DFT results

When trigonal Sn$_{3}$CSi$_{12}$ [P3m1, #156] is calculated with GFN1-xTB (tight binding), the enthalpy of mixing ΔH$_{mix}$ from the P3m1 end members SnSi$_{3}$ and CSi$_{3}$ is -43.47 meV atom⁻¹. We ran GFN1-xTB (tight binding) on SnC3Si12 [P3m1] and found that its enthalpy of mixing ΔH$_{mix}$ from the P3m1 end members SnSi$_{3}$ and CSi$_{3}$ is -27.77 meV atom⁻¹.